DFT results

r²SCAN run on Cs2Te3 (space group No. 36) finished: high-frequency dielectric constant = 7.49
r²SCAN run on K2Cd(CO3)2 (space group No. 166) finished: high-frequency dielectric constant = 2.65, wavenumber of the lowest optical phonon at the Γ point = 70 cm-1, highest zone-centre vibrational frequency including the LO shift = 1548 cm-1, average polar-mode frequency ⟨ω⟩ = 159 cm-1
r²SCANh run on InAl2N3 (space group No. 36) finished: high-frequency dielectric constant = 4.88, wavenumber of the lowest optical phonon at the Γ point = 108 cm-1, highest zone-centre vibrational frequency including the LO shift = 855 cm-1
r²SCANh run on RbNb3O6(TeO3)2 (space group No. 57) finished: high-frequency dielectric constant = 4.28, wavenumber of the lowest optical phonon at the Γ point = 55 cm-1, highest zone-centre vibrational frequency including the LO shift = 921 cm-1
HSE06 run on Cu2BeGeS4 (space group I-4) finished: high-frequency dielectric constant = 6.48, wavenumber of the lowest optical phonon at the Γ point = 86 cm-1, highest zone-centre vibrational frequency including the LO shift = 559 cm-1
HSE06, on the structure from r²SCAN+U run on GdTiTaO6 (space group No. 149) finished: high-frequency dielectric constant = 4.33
r²SCAN0 run on ν-DyBO3 (space group No. 2) finished: high-frequency dielectric constant = 3.15, wavenumber of the lowest optical phonon at the Γ point = 82 cm-1, highest zone-centre vibrational frequency including the LO shift = 1532 cm-1
HSEsol run on AgIn2AsS2 (space group No. 119) finished: high-frequency dielectric constant = 7.73, wavenumber of the lowest optical phonon at the Γ point = 43 cm-1, highest zone-centre vibrational frequency including the LO shift = 311 cm-1